Calculated properties

crystal & symmetry & system & method & remark & ¹³C hyperfine A-tensor eigenvalue closest to zero [MHz] & middle principal component of the carbon-13 HFC tensor (ordered by magnitude) [MHz] & principal ¹³C hyperfine coupling constant of largest magnitude [MHz] & core-polarization contribution to the ¹³C isotropic hyperfine coupling constant [MHz] \\
\hline
3C-SiC & F-43m & B on C's site, 3C polytype, charge +1, spin 1, about C3v symmetry, nucleus: C with 4 Si at 1.86 to 1.89 Å, 3.17 Å from the atom with the most spin, mean of 3 alike & HSE & the ground state is unsure & -0.93 & -1.02 & 4.43 & -1.83 \\
cubic diamond (C) & - & defect pair of a C self-interstitial and a C self-interstitial, charge +1, spin 1/2, about C2h symmetry, nucleus: C with 4 C at 1.48 to 1.55 Å, 2.43 Å from the atom with the most spin, mean of 4 alike & HSE & - & 5.13 & 5.34 & 9.87 & -1.06 \\